a-GaZnO (Ga:Zn = 5:1), O atom (bonded to 2 Ga and 1 Zn; 3.57 Å from the defect) at an O vacancy (charge +2; the missing O was bonded to 3 Ga; nearest metals Ga at 2.2 Å, Ga at 2.5 Å, Ga at 2.6 Å, Ga at 3.1 Å and Zn at 3.1 Å)
functional: HSE06 on r2SCAN geometries
remark: such values missed their lab check; a learned potential made the glass
¹⁷O quadrupole coupling C_Q (eQV_zz/h): 5.20 MHz

the reaction Mo((CH3)3CN)2(N(CH3)2)2* → Mo((CH3)3CN)2(CH3NCH2)(N(CH3)2)* + H* on Mo(110) precovered with 14.3 Zn per nm², 1.75 nm² cell
functional: rev-vdW-DF2
breaking C-H bond distance at the TS: 2.49 Å
ν‡ (magnitude of the imaginary frequency, fixed slab): 159 cm^-1
transition-state net Bader charge of the adsorbate: -0.37 e
ZPE correction to E_a,fwd: -0.23 eV

hexagonal La2O3 [P-3m1, trigonal], F_O–V_La complex, q = -3, S = 1/2, 4-fold coordinated O site with a mean La–O distance of 2.39 Å, approximate Cs symmetry
functional: r2SCAN on HSE06 geometries
sum of F atomic spin populations: 0.06 electrons
sum of La atomic spin populations: 0.53 electrons
sum of O atomic spin populations: 0.42 electrons

reaction Ti(CH3)2Cp2* → Ti(cyclo[CCHCHCHCH])(CH3)2(Cp)* + H* on Si-terminated C54-TiSi2(111) precovered with 3.9 N(CH3)2 per nm², supercell area of 1.82 nm²
functional: RPBE//rev-vdW-DF2
remark: the surface itself rearranges; the layer rearranges into a higher form than its reference, and a lower one may exist; the search may have missed a lower arrangement of the layer; the barrier may be far too high, as the top wasn't joined to the reactant; no saddle, as the path falls straight to the products; the reactant is unbound in this method, so this means little
barrier along the proposed path, relative to the adsorbed reactant: 3.83 eV

α-Al2O3 [R-3c, rhombohedral], C_O–Ga_Al complex, charge 0, spin 1, about C1 symmetry, nucleus: Ga with 1 C at 1.90 Å and 5 O at 1.90 to 2.11 Å, part of the defect, 1.9 Å from the atom with the most spin
functional: r2SCAN on HSE06 geometries
⁶⁹Ga quadrupole coupling constant: -45.0 MHz
local spin population from Voronoi analysis: 0.020 electrons

unsupported (112) nanosheet comprising 8 cationic layers of t-HfO2 (P42/nmc), both surfaces with 3 × (2 F in place of one O) per 36 Å² cell each, indexed to a 3.6 Å × 3.6 Å × 5.2 Å cell
functional: one-shot HSE06 on r2SCAN+rVV10 orbitals and geometries
remark: not checked against measurements; it may have no barrier to the lower form; only metastable; the k-mesh can miss a band edge
ionisation potential referenced to the higher of the two faces' vacuum levels: 10.73 eV
ionization energy of the surface with the lower vacuum level: 10.68 eV
E_EA on the high-vacuum-level side of the film: 4.44 eV
electron affinity (EA) on the lower-vacuum-level side: 4.39 eV

polar orthorhombic (Pca21) Hf0.5Zr0.5O2 with N on 3.12% of the anion sites and compensating vacancies on 1.56% of the O sites, (001) film at -2% biaxial strain, one quasi-random Hf16Zr16O61N2 cell, uniform polarization reversal with oxygen crossing the cation planes, through Pbcm
functional: PBEsol
remark: not checked against measurements
energy barrier for polarization reversal: 139.9 meV per formula unit
energy of the switched state referenced to the as-built state, dopants staying on the same sites: 17.4 meV per formula unit
½ΔP on switching, c-axis component: 66.2 μC/cm2

Ge [Fd-3m, cubic], ordered alloy formed by replacing 1 out of every 16 Ge atoms with S, neutral Ge15S supercell, space group F-43m, (111)[11-2] shear, all other stress components relaxed
functional: PBEsol
remark: past the peak, where the crystal may have given way
shear component of the Cauchy stress at an imposed shear strain of 28.4%: 2.38 GPa

Cu [Fm-3m, cubic], Co impurity on the (100) surface, (9 -1 1) vicinal without reconstruction, 11.4 Å wide terraces separated by steps running along [011], Co–Co spacing 7.6 Å parallel to the steps
functional: RPBE on rescaled PBEsol geometries
remark: the same calculation in r2SCAN+rVV10 missed its lab check
energetic preference for the best step site over the best terrace site (positive for accumulation at steps): 0.09 eV
change in step line energy upon Co segregation from the terrace to the step edge: -11 meV/Å
log₁₀(θ_step/θ_terrace) for the most favorable step and terrace sites in the dilute Boltzmann limit at 25 °C: 1.5
log₁₀(θ_step/θ_terrace) for the most favorable step and terrace sites in the dilute Boltzmann limit at 200 °C: 1.0
log₁₀(θ_step/θ_terrace) for the most favorable step and terrace sites in the dilute Boltzmann limit at 400 °C: 0.7

amorphous In-Zn oxide (In:Zn = 5:1), O atom (bonded to 4 In at 2.17 to 2.29 Å), defect-free, quenched sample 4
functional: r2SCAN with semicore states
remark: such values missed their lab check; a learned potential made the glass
¹⁷O quadrupole coupling C_Q (eQV_zz/h): 2.65 MHz

Si(100)-(2×1) with F-saturated dimers (1 F on each dimer Si), recoil ejection of Si from the surface, outward normal recoil of Si (4 Si-Si surface bonds, depth 2.71 Å below the top atom), cell area 1.18 nm², 0 K
functional: r2SCAN molecular dynamics
remark: this method missed its lab check on differences between elements' cohesive energies; it passes close to another atom
minimum recoil energy for ejection: 13.0 eV
ratio of the recoil energy threshold to the removal energy with atoms held fixed: 1.44

non-crystalline In–Ga–Zn oxide with [In]:[Ga]:[Zn] = 2:1:2, random O atom, defect-free
functional: r2SCAN with half a core hole
remark: such values missed their lab check; a learned potential made the glass
E_centroid (O K-edge XAS, 528–548 eV, 1 eV broadening, calibrated to expt. ZnO peak, avg. of the 3 sites bonded to 2 In + 2 Ga): 538.73 eV
mean O K-edge centroid energy for O bonded to 2 In, 1 Ga and 1 Zn (5 sites, 528–548 eV window, 1 eV broadening, calibrated against the experimental ZnO peak): 538.74 eV
E_centroid (O K-edge XAS, 528–548 eV, 1 eV broadening, calibrated to expt. ZnO peak, avg. of the 8 sites bonded to 2 In + 2 Zn): 538.59 eV
E_centroid (O K-edge XAS, 528–548 eV, 1 eV broadening, calibrated to expt. ZnO peak, avg. of the 7 sites bonded to 3 In + 1 Zn): 538.37 eV
mean O K-edge centroid energy for O bonded to 1 In, 1 Ga and 1 Zn (6 sites, 528–548 eV window, 1 eV broadening, calibrated against the experimental ZnO peak): 538.76 eV
mean O K-edge centroid energy for O bonded to 1 In, 1 Ga and 2 Zn (3 sites, 528–548 eV window, 1 eV broadening, calibrated against the experimental ZnO peak): 538.92 eV

fivefold site on the (01-12) surface of FeF3, reaction Fe* + 3 F* + 3 Sn(acac)2(g) → Fe vacancy + Fe(acac)3(g) + 3 SnF(acac)(g) at a top Fe atom (originally bonded to 5 F), 1.33 nm² supercell
functional: r2SCAN+rVV10
remark: this method missed its lab check on which materials etch; another spin state is close in energy
overall reaction energy per atom removed: 2.94 eV

gaseous CoFCl, name: chlorofluorocobalt
functional: G0W0@ωB97X-D3(BJ)//ωB97X-D3(BJ)
remark: not checked against measurements
ionisation energy of occupied level 1, counted from the highest, degenerate levels grouped: 11.5 eV
ionisation energy of occupied level 2, counted from the highest, degenerate levels grouped: 11.8 eV
ionisation energy of occupied level 3, counted from the highest, degenerate levels grouped: 12.6 eV
ionisation energy of occupied level 4, counted from the highest, degenerate levels grouped: 12.9 eV
ionisation energy of occupied level 5, counted from the highest, degenerate levels grouped: 13.2 eV
ionisation energy of occupied level 6, counted from the highest, degenerate levels grouped: 13.8 eV

C_O-F complex near the a-Al2O3/a-InGaZnO4 interface, depth in a-InGaZnO4 = 6.3 Å, relative to interface 2
functional: HISS
remark: one site in one model; the glass itself may hold the carrier; includes a wider rearrangement of the stack; its depth differs with its charge; the same calculation in HSE06 missed its lab check
ε(+5/+3) − E_VBM, a-InGaZnO4: 2.77 eV

low-cristobalite SiO2 (101) facet terminated by single silanols at 4.9/nm², C atom (in C3H8O3V; bonded to 3 H and C; one of 2 alike) of the adsorbed product of the step O-VO(OiPr)2* + H2O → O-VO(OH)(OiPr)* + iPrOH (earlier: VO(OiPr)3 binds at O-H and loses OiPr as iPrOH), 0.61 nm⁻² coverage
functional: HSE06 ΔSCF on r2SCAN+rVV10 geometries
remark: its lab check passed, but had no case like this; the product may have lower forms
C 1s core ionization energy (relative to the vacuum level of the surface with no adsorbate, calibrated using one experimental peak): 290.13 eV